Calculated properties

## As$_{2}$O$_{5}$ in P4$_{1}$2$_{1}$2, No. 92, Cu$_{\mathrm{i}}$
HSE06 results
remark: further charges may be stable
(2+/1+) thermodynamic transition level above the valence band edge: 1.57 eV
(2+/1+) thermodynamic transition level below the conduction band edge: 2.11 eV